{"compound": "Cu2GeTeS2", "space_group": "Imm2", "method": "r2SCAN+rVV10", "shear modulus μ [GPa]": 33, "tensile modulus [GPa]": 86}